amorphous InGaZnO₄, In atom (neighbours O at 2.11, 2.15, 2.21 and 2.37 Å; H at 1.73 Å; nearest metal Zn at 3.06 Å; 1.73 Å from the defect) at interstitial H (charge -1; as H on metal; nearest metals In at 1.7 Å, Ga at 2.4 Å, In at 2.6 Å, In at 3.1 Å and In at 3.2 Å) by LAK ΔSCF on r2SCAN geometries (remark: not checked against measurements; a learned potential made the glass; usually not the lowest form at this charge; without the cell's charged background, about 0.2 eV higher per unit of positive charge) => In 3d XPS binding energy shift vs. the mean over In atoms in the defect-free film -0.16 eV